BLYP gives TlYTe2 in R3m an enthalpy of formation of -1.15 eV atom⁻¹.
DFT-PBEsol gives Hf2CuIn in P4/mmm an enthalpy of formation of -0.16 eV atom⁻¹.
PBEsol+D3(BJ) predicts that BiInSb2S6 in Cm (under 8 GPa pressure) has an average volume per atom of 20.1 A^3/atom.
DFT (LDA) gives ordered HfS2Br1.5Cl0.5 in P1 an orientationally averaged effective hole mass (harmonic average) of 1.927 m_e.
DFT-PBEsol gives SrPbTe2 in R-3m a calculated E_gap of 1.48 eV.
PET-OMat-S (machine-learned potential) gives InGa6As5Sb2 in Imm2 (at 4.5 GPa) (remark: without LO-TO splitting) a top zone-centre optical mode of 270 cm-1.
DFT-HSE06 gives ordered MnFeHf0.5Zr0.5Si2 in C222 a calculated E_gap of 0.00 eV.
DFT-r2SCAN gives AgBC4N4 in P-43m (+1.5% uniaxial strain along [111]) (remark: without LO-TO splitting) a top zone-centre optical mode of 2322 cm-1.
rev-vdW-DF2 gives NaScAg2Cl6 in R3 (remark: doubtful) an electron effective mass of 2.56 m_e.
AM05 predicts that Mg3Sc2Fe in P4/mmm has a density of states within about 0.2 eV of the Fermi energy of 0.479 states/eV per atom.
DFT-r2SCAN gives TaAu in Cmme a unit-cell edge length a of 3.826 Å, a unit-cell edge length b of 4.246 Å, a lattice parameter c of 8.666 Å, a crystal density of 17.83 g cm⁻³, an average nearest-neighbor distance of 2.835 Å and a smallest first-neighbour distance of tantalum of 2.835 Å.
DFT-r2SCAN gives Ga5Al2P3Sb4 in R3m (+1.5% biaxial strain in the (0001) plane) a strain component in the direction normal to (0001) of -0.662 %.
DFT-r2SCAN predicts that ordered ZrSn0.5Ge0.5O4 in Cmmm (remark: without LO-TO splitting) has a top zone-centre optical mode of 787 cm-1.
DFT-r2SCAN gives Au3In in Pm-3m an enthalpy of formation of -0.12 eV atom⁻¹.
HSEsol gives Ca4GeSe5 in I4 (remark: doubtful) an electron effective mass of 0.39 m_e.
DFT-HSE06 gives V4WOs in Cmmm a density of states within about 0.2 eV of the Fermi energy of 0.385 states/eV per atom.
DFT-HSE06 gives LaYSbO2 in I4mm (remark: doubtful: it includes the strain energy of another functional's geometry) an enthalpy of formation of -2.83 eV atom⁻¹.
DFT-PBEsol predicts that Sr2NH in P-3m1 (at the lattice parameters of Ba2NH) has a calculated direct band gap of 1.800 eV.
SCAN+rVV10 predicts that Mg2BiSbO6 in R-3 has an orientationally averaged effective hole mass (harmonic average) of 2.239 m_e.
HSE06+D3(BJ) gives Sn2SiS3Se3 in P3m1 (remark: without LO-TO splitting) a top zone-centre optical mode of 482 cm-1.
DFT-HSE06 gives Zr3C in R-3c (remark: doubtful: it includes the strain energy of another functional's geometry) an enthalpy of formation of -0.48 eV atom⁻¹.
WC predicts that NaBaLaI6 in P3 (remark: doubtful) has an electron effective mass of 7.89 m_e.
r2SCAN+D3(BJ) predicts that F in P63/m (remark: without LO-TO splitting) has a top zone-centre optical mode of 1041 cm-1.
DFT-HSE06 gives SrIn2Se4 in I422 a calculated direct band gap of 2.697 eV.